DFT results

compound & symmetry & theory & remark & electron band mass [m₀] \\
\hline
InGaAl2O6 & R3m, No. 160 & N12 & - & 0.33 \\
Mg4Al3GaAs4O4 & P1, No. 1 & optPBE-vdW & - & 0.17 \\
AuAlS2 & P3m1, No. 156 & LDA & - & 0.31 \\
LiAgSc2S4 & I-4, No. 82 & r2SCAN+D3(BJ)-ATM & - & 0.99 \\
Cd4PbS4Se & R3m, No. 160 & optB86b-vdW & - & 0.21 \\
CuAgSe4O10 & P-1 & r2SCAN+D3(BJ) & doubtful & 1.32 \\
Sr2RuH6 & Fm-3m, No. 225 & WC & - & 0.70 \\
GaSc2Al3N6 & P3m1, No. 156 & TASK & - & 0.54 \\